{"formula": "4H-SiC", "case": "Mg–Ti defect pair (Mg(Si)–Ti(Si)), 4H polytype, charge -1, spin 1/2, on the quasi-cubic site of Si and the quasi-cubic site of Si, about C1 symmetry, nucleus: C with 3 Si at 1.85 to 1.87 Å and 1 Mg at 2.18 Å, with the most spin", "xc": "HSE06", "smallest-magnitude principal value of the ¹³C hyperfine tensor [MHz]": -4.23, "intermediate-magnitude principal value of the ¹³C hyperfine tensor [MHz]": -4.27, "principal ¹³C hyperfine coupling constant of largest magnitude [MHz]": 153, "core contribution to A_iso(¹³C) [MHz]": -60.5}